Calculations on an In atom (with a share of the trapped electrons; neighbours O at 2.08, 2.13, 2.21 and 2.30 Å; nearest metal Zn at 2.96 Å; 1.92 Å from the defect) at an O vacancy (charge 0; the missing O was bonded to 2 In and 2 Zn; nearest metals Zn at 1.7 Å, In at 1.9 Å, In at 2.1 Å, Zn at 2.6 Å and Zn at 3.2 Å) in amorphous InGaZnO4 (cooled at 270 K/ps) with LAK on r2SCAN geometries (remark: such values missed their lab check, which had only other elements; a learned potential made the glass) yield a quadrupole coupling C_Q of ¹¹⁵In of 246 MHz and a field-gradient asymmetry η of 0.42.